## alpha-MoNiO<sub>4</sub>, Ta<sub>Ni</sub> (site 1 of 2), substituted fraction x = 1/4
OFR2 results
remark: doubtful: the moment doesn't fit the electron count, so bands are partly filled on this k-mesh
net spin moment of the cell: 4.734 μB
largest spin moment on one atom: 1.519 μB

## enargite-type Cu<sub>3</sub>SbS<sub>4</sub>, Ge<sub>Sb</sub>, substituted fraction x = 1/4
HSE06 results
remark: doubtful: it includes the strain energy of another functional's geometry
substitution energy: -0.58 eV

## AgSb<sub>2</sub>Te<sub>4</sub> (R-3m), atomically thin sheet, 1L nanosheet
HSE06+D3(BJ) results
density of states within about 0.2 eV of the Fermi level: 0.384 states/eV per atom

## BiSc<sub>6</sub>O<sub>12</sub> (R-3)
PBEsol results
lowest optical phonon at the zone centre (negative if imaginary): 122.6 cm⁻¹